DFT results

Formula & Space group & Theory & Debye temperature from elastic wave velocities [K] \\
\hline
tetragonal Sr$_{4}$Sb$_{2}$O & No. 107 & DFT-PBEsol & 252.1 \\
tetragonal RbCaH$_{2}$F & No. 123 & N12 & 366.4 \\
orthorhombic Ta$_{5}$MoN$_{6}$ & No. 44 & DFT-PBEsol & 536.4 \\
tetragonal OsGaTl & No. 107 & DFT-PBEsol & 249.9 \\
cubic MgYCu$_{2}$ & No. 225 & DFT-PBEsol & 270.2 \\
orthorhombic BeCd$_{3}$Se$_{2}$Te$_{2}$ & No. 35 & DFT-r2SCAN & 203.2 \\
Sr2In2Si2PN5 & P1 & DFT-PBEsol & 420.7 \\
orthorhombic Ti$_{4}$CN$_{3}$ & No. 65 & DFT-PBEsol & 967.5 \\